Simulation summary

compound & space group & case & functional & remark & activation energy of diffusion with equilibrium vacancies (Ti-rich) [eV] & activation energy of diffusion with equilibrium vacancies (Si-rich) [eV] \\
\hline
TiSi & Pnma, orthorhombic & vacancy-mediated migration of rhodium, on Si's site, paired with a vacancy of Si, axes b < c < a, rich limits set by the pure elements or spontaneous vacancies, ignoring other compounds & DFT (r2SCAN) & this method missed its lab check; an upper bound; diffusion in real samples may be far faster & 3.13 & 4.74 \\